First-principles data

Q: What does r²SCAN+rVV10 give for a (11-20)-oriented surface of LaNiCuGa (space group R3m) (8.4 Å thick film)?
A: The work function is 3.7 eV.

Q: What does N12 give for a (100)-oriented surface of SrAu2Al2 (space group P4/nmm) (8.9 Å thick film)?
A: The work function is 3.4 eV.

Task: estimate the r²SCAN+rVV10 result for a (100)-oriented surface of CrIr (space group Cmmm) (8.6 Å thick film) (remark: doubtful: the run may have ended in a false, metastable or unconverged electronic or spin state).
Answer: work function 4.4 eV

Task: estimate the HSE06 result for a (001)-oriented surface of K3WS4 (space group I-43m) (15.2 Å thick film).
Answer: work function 3.1 eV

Q: What does PBEsol give for the (100) surface of La2Pd4P3 (space group I-4m2) (6.2 Å film)?
A: The work function is 4.0 eV.

Task: estimate the vdW-DF-cx result for a (001)-oriented surface of SrPdIn (space group Pnma) (16.9 Å thick film).
Answer: work function 1.9 eV

Q: What does PBEsol give for a (010) slab of Co2Pt2NiAl (~7 Å thick, indexed on the ordered crystal's axes, outermost Al replaced by Ru)?
A: The work function is 5.1 eV.

Task: estimate the LDA result for a (100)-oriented surface of Zr2TiN (space group Immm) (9.9 Å thick film).
Answer: work function 3.1 eV

Task: estimate the PBEsol result for a (110)-oriented surface of AgAuSn (space group F-43m) (11.3 Å thick film).
Answer: work function 4.5 eV

Task: estimate the optB88-vdW result for a (100)-oriented surface of BaSr8Ca4 (space group I4/m) (7.4 Å thick film).
Answer: work function 2.6 eV

Q: What does PBEsol give for a (110)-oriented surface of WNi2 (space group Immm) (8.5 Å thick film)?
A: The work function is 5.1 eV.

Task: estimate the PBEsol result for a (101)-oriented surface of Ti4Ru5Ge (space group P4/mmm) (11.9 Å thick film).
Answer: work function 3.8 eV

Task: estimate the PBEsol result for a (110)-oriented surface of Sc4Zr (space group I4/m) (15.2 Å thick film).
Answer: work function 3.0 eV

Q: What does PBEsol give for a (001) film of HfCoAl2 (about 13 Å thick (on the ordered crystal's own axes))?
A: The work function is 4.0 eV.

Q: What does HSE06 give for a (110)-oriented surface of Au4Ag4Sn (space group I4/mmm) (18.9 Å thick film)?
A: The work function is 4.4 eV.

Q: What does PBEsol give for a (110)-oriented surface of Ta3VW4 (space group P4/mmm) (9.0 Å thick film)?
A: The work function is 4.8 eV.